Calculations on ZrTiMn2Co2 in P-4m2 (2 + 2 superlattice) with r²SCAN (remark: doubtful) yield a formation energy from the elements of -0.22 eV atom⁻¹.

Calculations on cubic CaGeO₃ perovskite with r²SCAN yield an average electron effective mass of 0.23 m0.

With r²SCAN, we obtain for orthorhombic TaMoRu₂Si₂ in Pmm2 (m/n superlattice, m = 1, n = 1) a formation energy from the elements of -0.43 eV atom⁻¹.

Calculations on Hf2TaWSi2 in P21/m (4 + 4 superlattice) with r²SCAN yield a formation energy from the elements of -0.72 eV atom⁻¹.

With PET-OMat-S (machine-learned potential), we obtain for tetragonal Hf₂RuRh in P4/mmm (m/n superlattice, m = 2, n = 2) an average volume per atom of 17.2 A^3/atom.

With LDA, we obtain for orthorhombic VCrW₆ in Pmmm (m/n superlattice, m = 1, n = 1) an electronic DOS in a window of about ±0.4 eV centered on the Fermi energy of 0.519 states/eV per atom.

With PBEsol, we obtain for cubic CsKNbVN₄ in F4̄3m (m/n superlattice, m = 1, n = 1) an average volume per atom of 19.4 A^3/atom.

Calculations on cubic LiCo₂Si in Fm3̄m with PBEsol+DMFT yield a max. long-lived d moment (PM state) of 0.095 μB, a largest instantaneous d-electron local moment of 1.333 μB and a quasiparticle mass renormalisation of 1.381.

Calculations on tetragonal CaMgPb₂P₄ in I4̄ (m/n superlattice, m = 1, n = 1) with TASK yield an average electron effective mass of 0.29 m0.

With MACE-MPA-0 (machine-learned potential), we obtain for Ni3Cd in P63/mmc an average volume per atom of 13.1 A^3/atom.

With r²SCAN, we obtain for rhombohedral Ru₂CoNi₂Al₃ in R3m (remark: doubtful: it includes the strain energy of another functional's geometry) a formation energy from the elements of -0.50 eV atom⁻¹.

Calculations on Mg3ZnSe4 in P-43m with PBEsol+D3 yield a formation energy from the elements of -1.06 eV atom⁻¹.